When Mn₃FePt₂Ni₆ (Pmm2, orthorhombic) is calculated with GGA-PBEsol, the total magnetic moment per atom is 1.34 μB/atom. We ran GGA-PBEsol on Ni12In2AlGa (I4/mmm) (-2.4% biaxial strain in the (001) plane) and found that its total magnetic moment per atom is 0.16 μB/atom. When Ta₂CrFeRu₂ (C2/m, monoclinic) (+4.5% [100] uniaxial strain) is calculated with LDA (VWN), the total magnetic moment per atom is 0.18 μB/atom. We ran r²SCAN on Cr₃Pd (Pm-3n, cubic) (at the lattice parameters of V₃Pd) and found that its total magnetic moment per atom is 0.99 μB/atom.